Calculated properties

Task: estimate the ωB97M-V/C-PCM//B3LYP-D4 result for F⁻-induced Si–Si bond scission in the silicon model cluster Si(SiH3)2(OH)–SiH3 in water (no further explicit waters, etchant at 1 mol/L, associative path) (remark: this method missed its lab check; with so few waters the separated reactants lie too high, so the etchant seems too reactive).
Answer: ΔG of the product complex vs. separated reactants (25 °C) -100.2 kJ/mol

Task: estimate the PBEsol on r2SCAN+rVV10 geometries result for a polar Pca2_1 ZrO2(001) slab between the N faces of two MoN(0001) electrodes shorted together (single-domain film of 8 cation layers, sharp interfaces, MoN (NiAs structure) strained to the film lattice, P relative to cubic fluorite) (remark: not checked against measurements; the electrode is strained by up to 7.6%; an electrode reconstructed).
Answer: electric field in the film perpendicular to the interfaces (positive in the polarisation direction) 7.7 MV/cm

Q: What does LDA give for rock-salt MgO with 1 Sr for Mg in 16 formula units (stress-free, space group Im-3m, pseudocubic axes a ≤ b ≤ c, single domain at 0 K and fixed strain) (remark: not checked against measurements; r2SCAN+rVV10 misses the rise in permittivity seen in real (Be,Mg)O films)?
A: The εr along c between E = −1 and +1 MV/cm is 12.1, the electric-field-induced polarisation in the c direction at 1 MV/cm is 0.98 μC/cm² and the stored energy density U under an electric field of 1 MV/cm along c is 0.49 J/cm³.

Task: estimate the LAK on r2SCAN geometries result for an In atom (bonded to 6 O at 2.16 to 2.29 Å) in amorphous InGaZnO_x (In/Ga/Zn molar ratio 2/1/2) (pristine structure from quench run 3) (remark: such values missed their lab check, which had only other elements; a learned potential made the glass).
Answer: C_Q(¹¹⁵In) 133 MHz

Task: estimate the harmonic transition-state theory on RPBE//rev-vdW-DF2 result for the reaction WCl3* → WCl2* + Cl* on W(110) (remark: the barrier may be far too high, as the path may not begin at the reactant's lowest pose; further bonds break past the saddle).
Answer: log10 of the forward rate coefficient in s⁻¹ at 200 °C 5.0, log10 of the forward rate coefficient in s⁻¹ at 300 °C 6.4, log10 of the forward rate coefficient in s⁻¹ at 400 °C 7.3 and log10 of the backward rate constant in site⁻¹ s⁻¹ at 300 °C and unit coverages 0.6

Task: estimate the RPBE//r2SCAN+rVV10 result for the reaction In (adatom) + Si (top layer) → In (top layer) + Si (adatom) (an adatom's exchange into the top layer) on clean Si(001)-(2×1) under −1.5% biaxial strain (cell cross-section 2.29 nm² parallel to the surface) (remark: not checked against measurements).
Answer: reaction energy ΔE 1.05 eV

Task: estimate the PBEsol ΔSCF on r2SCAN+rVV10 geometries result for a C atom (bonded to 3 H and C) of intact adsorbed butanal on clean TiN(100) surface (at a coverage of 0.86/nm²) (remark: not checked against measurements; the hole is probably overscreened in this small cell; a charge-transfer final state, so the main line may lie higher).
Answer: core-level C 1s binding-energy shift (relative to C bonded to 3 H and C in gaseous butanal, after adding the adsorbate-free surface's work function) -2.00 eV

Q: What does DD-r2SCAN give for Sn_{Ga}–V_{N} in wurtzite GaN (space group P63mc) (μ_tot(q = +1) = 1 μB, μ_tot(q = 0) = 0 μB) (remark: a lower electronic state was found; such barriers missed their lab check, and real ones can be far lower)?
A: The Marcus barrier for electron capture in charge state +1 is 0.00 eV, the classical hole trapping barrier from configuration-coordinate potential energy curves, defect charge 0 before capture is 2.07 eV and the non-radiative hole-capture barrier by Marcus theory, starting from charge state 0 is 1.46 eV.